Simulation summary

## Co1 Pd1 Pt1 Si3 in P4mm, at 20 GPa
LDA results
DOS near EF (about ±0.2 eV): 0.460 states/eV per atom

## Al1 Fe5 in C2/m, NM calculation
LDA results
DOS near EF (about ±0.2 eV): 1.633 states/eV per atom

## Sn5C4O in Immm, +3% biaxial strain in the (001) plane, other dimensions held
HSE06 results
DOS near EF (about ±0.2 eV): 0.135 states/eV per atom
strain-induced change in total energy: 28.13 meV/atom
direction-averaged in-plane stress σip (positive for tension): 10.17 GPa

## C4 Hf4 Nb1 in I4/m, -3% equibiaxial strain in (001)
PBEsol results
DOS near EF (about ±0.2 eV): 0.442 states/eV per atom
strain-induced change in total energy: 38.65 meV/atom
direction-averaged in-plane stress σip (positive for tension): -16.43 GPa

## F6 Ru1 Y1 in R-3m, keeping the RuAuF6 lattice
r2SCAN results
DOS near EF (about ±0.2 eV): 0.692 states/eV per atom
DOS spin polarization near EF: -100 %

## RhZn7 in Fm-3m
LDA results
remark: doubtful
DOS near EF (about ±0.2 eV): 0.311 states/eV per atom

## L12 PdCu3 in Pm-3m
r2SCAN+rVV10 results
remark: doubtful: the k-mesh, or the interpolation on it, may be too coarse
DOS near EF (about ±0.2 eV): 0.366 states/eV per atom
average Fermi velocity: 7.249 10⁵ m/s

## Ir1 Pd1 Ra1 Se6 in P-6m2
SCAN results
remark: doubtful: the cell's symmetry or starting geometry may have kept it from a lower structure
DOS near EF (about ±0.2 eV): 0.491 states/eV per atom